When Ga₂GeSe (space group I4̄2d, #122) is calculated with QSGW with the vertex, the QP energy gap at the vertex-corrected QSGW level is 1.45 eV and the lowest direct QP bandgap (QSGW incl. vertex correction) is 1.45 eV.

When Y₂Rh₃In₅ (space group Cmc2₁, #36) is calculated with isotropic Eliashberg theory in r²SCAN, the isotropic Eliashberg T_c (r2SCAN, SOC-corrected where applicable) is 0.8 K.

When BaNi2P2 (space group I4/mmm) is calculated with isotropic Eliashberg theory in r²SCAN, the isotropic Eliashberg T_c (r2SCAN, SOC-corrected where applicable) is 3.4 K.

We ran r²SCAN with the coupling to phonons on Sc₃ZrN₃ (space group C2/m, #12) (spin-orbit: if heavy) and found that its Sommerfeld coefficient γ (r2SCAN, SOC-corrected where applicable) is 8.52 mJ/(mol K²).

We ran r2SCAN on Bi₃Mo₂SbO₁₂ (space group P1, #1) and found that its magnetic moment per atom is 0.0 μ_B/atom.

We ran r²SCANh on Cu2HgSiSeS3 (space group Pmn21) and found that its magnetic moment per atom is 0.0 μ_B/atom.

When Ti₃CBi (space group Cmcm, #63) is calculated with r²SCAN+rVV10, the modulus of elasticity in shear is 60 GPa and the Young modulus is 156 GPa.

When GaMo₄Se₄S₄ (space group F4̄3m, #216) is calculated with r2SCAN, the calculated VBM–CBM gap is 0.4 eV.